| crystal | space group | system | method | remark | dipole moment per step-edge period μ_step (positive for a work function decrease) [D] |
|---|---|---|---|---|---|
| Co | #194 | [-12-10] step on the (10-10) surface, (20-21) vicinal slab, no reconstruction, step height 1 layer, terrace width 7.9 Å, short first interlayer spacing on the terrace, second-lowest-energy step-edge termination (PBEsol), minimum coordination number 6 at Co | RPBE on rescaled PBEsol geometries | such dipoles came out smaller than the few measured ones | 0.203 |